1. V10Si6B in P-31m: r²SCAN mean Bader basin volume (V) 10.1 Å³, mean Bader basin volume (Si) 16.5 Å³, mean Bader basin volume (B) 11.4 Å³
2. La<sub>6</sub>Bi<sub>5</sub>Sb in C2/m: r²SCAN+rVV10 (remark: metallic, and in good metals electrons carry most of the heat) bulk over shear modulus 1.73, longitudinal sound speed 3.52 km/s, transverse sound speed 2.01 km/s, mean sound speed 2.24 km/s, Debye temperature 202 K, minimum lattice thermal conductivity 0.38 W/(m K)
3. TlBr<sub>5</sub> in Cm: r²SCAN+rVV10 shifted to the HSE06 gap refractive index at long wavelengths 2.24, electronic permittivity 5.03, refractive index at 589 nm 2.43, birefringence at long wavelengths 0.766, birefringence at 589 nm 0.986, onset of direct absorption at 1 per μm 2.92 eV
4. Nb<sub>3</sub>Ir<sub>4</sub>Ga in P4/mmm: r²SCAN reflectance (450 nm) 56 %, reflectance (550 nm) 57 %, reflectance (633 nm) 52 %, reflectance (650 nm) 51 %
5. Ba<sub>2</sub>ZrTaS<sub>6</sub> in R-3m: r²SCAN mean Bader charge (Ba) 1.58 e, mean Bader charge (Zr) 2.05 e, mean Bader charge (Ta) 2.06 e, mean Bader charge (S) -1.21 e
6. BaCuZn in P-6m2: r²SCAN quadrupole coupling size (Cu) 23.1 MHz, highest NQR line (Cu) 11.6 MHz, field gradient Vzz (Zn) 6.16 ×10²¹ V/m², field gradient's asymmetry (Zn) 0.00, quadrupole coupling size (Zn) 18.2 MHz, highest NQR line (Zn) 5.45 MHz
7. La<sub>6</sub>AgGa<sub>5</sub> in Immm: r²SCAN nearest neighbours (La–Ga) 3.25 Å, nearest neighbours (La–Ag) 3.30 Å
8. Y<sub>5</sub>Pd<sub>2</sub>Sb in I4/mcm: r²SCAN computed band gap 0.00 eV
9. Sc<sub>5</sub>Ir<sub>6</sub>Sn in Immm: r²SCAN formation energy -0.97 eV/atom
10. SrCrF<sub>4</sub> in I4/mcm: r²SCAN+U mean spins with what they induce (Cr) 4 μB
11. Cs<sub>4</sub>VTe<sub>4</sub> in P4<sub>2</sub>/nmc: r²SCAN+rVV10 magnetic moment 0.11 μB/atom
12. Sm<sub>2</sub>AlGe<sub>6</sub> in C2/m: r²SCAN resistivity times mean free path along worst axis 65.0 ×10⁻¹⁶ Ω m²
13. Ag3In4 in P-3: r²SCAN states at the Fermi level per eV per atom of its element (Ag 4d) 0.044, states at the Fermi level per eV per atom of its element (In 5s) 0.11, states at the Fermi level per eV per atom of its element (In 5p) 0.33
14. NiPt2Zn4 in R-3m: r²SCAN permittivity at 633 nm (ε1) -12, permittivity at 633 nm (ε2) 15
15. Fe<sub>2</sub>NiPt<sub>3</sub> in P4/mmm: r²SCAN log moment slope with log volume 0.47, hydrostatic bulk modulus 222 GPa
16. Y<sub>2</sub>RuIrIn in Imm2: r²SCAN states at the Fermi level per eV per atom of its element (Y 4d) 0.43, states at the Fermi level per eV per atom of its element (Ru 4d) 0.57, states at the Fermi level per eV per atom of its element (Ir 5d) 0.30, states at the Fermi level per eV per atom of its element (In 5s) 0.024, states at the Fermi level per eV per atom of its element (In 5p) 0.43
17. Mg<sub>2</sub>FeV<sub>3</sub>O<sub>11</sub> in P-1: r²SCAN+U energy above hull 4 meV/atom, density 3.49 g/cm³
18. MgSiSe<sub>3</sub> in P2<sub>1</sub>/c: r²SCAN+SOC valence spin splitting 0.00 meV, valence spin splitting coefficient α 0.00 eV Å, conduction spin splitting 0.00 meV, conduction spin splitting coefficient α 0.00 eV Å
19. Pt<sub>2</sub>GeSi in P2<sub>1</sub>/m: r²SCAN bulk modulus 169 GPa
20. Ag<sub>8</sub>Ga<sub>3</sub> in C2/m: r²SCAN mean Bader charge (Ag) -0.10 e, mean Bader charge (Ga) 0.27 e
21. UPu<sub>3</sub>P<sub>4</sub> in Pm-3m: r²SCAN volume 23.4 Å³/atom
22. SrMgBi<sub>2</sub> in I4/mmm: r²SCAN+rVV10 (remark: metallic, and in good metals electrons carry most of the heat) bulk over shear modulus 1.38, longitudinal sound speed 3.19 km/s, transverse sound speed 1.94 km/s, mean sound speed 2.14 km/s, Debye temperature 202 K, minimum lattice thermal conductivity 0.39 W/(m K)
23. LaCrPoO<sub>6</sub> in P-31c: r²SCAN electron effective mass 4.00 m_e
24. La<sub>3</sub>GdO<sub>4</sub>Cl<sub>4</sub> in Pmm2: r²SCAN magnetic moment 0.00 μB/atom
25. Sr<sub>5</sub>PoSe<sub>4</sub> in I4/m: r²SCAN+rVV10 formation energy -2.23 eV/atom
26. NdAsS in Pnma: r²SCAN bulk modulus 83 GPa
27. UCeNa₂Te₄ in P2/m: r²SCAN+rVV10 mean Bader charge (Na) 0.86 e, mean Bader charge (Ce) 1.69 e, mean Bader charge (U) 1.72 e, mean Bader charge (Te) -1.28 e
28. SrRh<sub>2</sub>GeAs in I4mm: r²SCAN reflectance (450 nm) 43 %, reflectance (550 nm) 46 %, reflectance (633 nm) 51 %, reflectance (650 nm) 51 %
29. HoFeO<sub>3</sub> in Pnma: r²SCAN+U field gradient Vzz (Fe) 1.47 ×10²¹ V/m², field gradient's asymmetry (Fe) 0.83
30. EuInBr3 in Cmcm: r²SCAN+rVV10 magnetisation 0.48 T
31. C<sub>14</sub>H<sub>28</sub>MnN<sub>2</sub>O<sub>12</sub>S<sub>2</sub> in P-1: r²SCAN+rVV10 formation energy -0.62 eV/atom
32. SrAu<sub>6</sub>Sn<sub>2</sub> in P4/mmm: r²SCAN nearest neighbours (Au–Sn) 2.72 Å, nearest neighbours (Au–Au) 2.89 Å, nearest neighbours (Sr–Au) 3.61 Å